HSE06-D3(BJ)//r2SCAN+rVV10 run on H-covered AlN(0001)-2×2 with N adatoms, neutral Sb atom on N's site, slab area 1.00 nm² per cell (remark: r2SCAN+rVV10 missed its lab check; includes a rearrangement of the surface) finished: segregation energy from the sixth atomic layer to an adatom's place (negative if favourable) = -7.23 eV, segregation energy from the sixth atomic layer to the second atomic layer (negative if favourable) = -7.38 eV, segregation energy from the sixth atomic layer to the fourth atomic layer (negative if favourable) = -0.73 eV